Simulation summary

Crystal & Space group & Case & Method & Remark & Result \\
\hline
trilithium niobate & I$\bar{4}$2m & - & HSE & - & calculated minimum direct energy gap 7.103 eV; direction-averaged hole mass m$_{h}$ (harmonic mean) 1.991 m_0 \\
Ga5As2Bi3 & I-4m2 & on the lattice of Ga5As2Sb3 & HSE & - & calculated bandgap energy 0.00 eV \\
carbon dioxide & Pa$\bar{3}$ & uniaxial strain ε = -1.5% along [110] & LDA & - & direction-averaged hole mass m$_{h}$ (harmonic mean) 5.091 m_0 \\
PtCoRhTa & Pmmm & uniaxial strain ε = -0.5% along [001] & GGA-PBEsol & - & density of states within about 0.2 eV of the Fermi energy 0.528 states/eV per atom; average Fermi velocity 3.274 10⁵ m/s; spin polarization around the Fermi energy -20.62 %; largest local spin magnetic moment μ$_{spin}$ 0.663 μB; magnetocrystalline anisotropy per atom (positive favours an easy axis over an easy plane) -0.008 meV/atom; K$_{MCA}$ (> 0 for an easy axis) -0.089 MJ/m³ \\
In$_{3}$FeZr$_{2}$ & P6$_{3}$/mmc & lattice parameters set to Zr$_{2}$FeAl$_{3}$ values & optB86b-vdW & doubtful & largest local spin magnetic moment μ$_{spin}$ 0.517 μB \\
GaCu$_{2}$AuMg$_{4}$ & R$\bar{3}$m & - & MACE-MPA-0 (machine-learned potential) & - & lowest ω$_{opt}$(Γ) (< 0 if imaginary) 54.39 cm-1 \\
Sn$_{3}$V$_{2}$SSe$_{9}$ & P3m1 & - & rev-vdW-DF2 & - & ΔH$_{f}$ -0.43 eV/atom \\
InPt$_{7}$ & Fm$\bar{3}$m & - & PET-OMat-S (machine-learned potential) & - & shear modulus (VRH average) 43.64 GPa; polycrystalline Young's modulus (Hill) 122.5 GPa; elastic modulus C$_{11}$ 243.9 GPa; elastic modulus C$_{12}$ 194.0 GPa; elastic modulus C$_{44}$ 63.45 GPa; Poisson's ratio from the Hill-averaged bulk and shear moduli 0.403 \\
Al$_{2}$Fe$_{3}$Ti & P4/mmm & - & GGA-PBEsol & - & lowest ω$_{opt}$(Γ) (< 0 if imaginary) 154.3 cm-1 \\
WNbGe$_{2}$Si$_{2}$ & C2/m & under 2.5 GPa & v2-sregTM & - & density of states within about 0.2 eV of the Fermi energy 0.254 states/eV per atom \\
Ni$_{7}$Fe$_{2}$ & P$\bar{6}$2m & (10$\bar{1}$0) in-plane biaxial strain of +2.4%, no out-of-plane cell relaxation & r²SCAN & - & average distance from each atom to its closest neighbor 2.417 Å; shortest bond length from Fe to its first coordination sphere 2.382 Å; distance from Fe to its farthest first-shell neighbor 2.557 Å \\
CrMo$_{2}$NbN$_{2}$ & P4mm & biaxial ε$_{∥}$ = +3%, (001) plane & LDA & - & net magnetization 0.33 μ_B/atom \\
NbHfGe$_{2}$ & P$\bar{6}$m2 & under 5 GPa & GGA-PBEsol & - & density of states within about 0.2 eV of the Fermi energy 0.516 states/eV per atom; average Fermi velocity 5.203 10⁵ m/s \\
Ti$_{2}$WSiC$_{4}$ & P3m1 & - & r²SCAN & - & unit-cell parameter a 3.244 Å; c lattice constant 10.86 Å; crystal density 5.971 g/cm^3; average distance from each atom to its closest neighbor 1.963 Å \\
GaZnAg$_{2}$Y$_{4}$ & R$\bar{3}$m & [1$\bar{1}$00]–[11$\bar{2}$0] shear strain: +1.12% & r²SCAN & - & average distance from each atom to its closest neighbor 3.085 Å; shortest bond length from Zn to its first coordination sphere 3.106 Å; distance from Zn to its farthest first-shell neighbor 3.134 Å \\
Au$_{2}$Mg$_{2}$Ba & I4/mmm & uniaxial strain ε = +0.75% along [001] & LDA & - & density of states within about 0.2 eV of the Fermi energy 0.460 states/eV per atom; ΔE vs. the undeformed cell 0.235 meV/atom; uniaxial stress σ (positive in tension) 0.439 GPa \\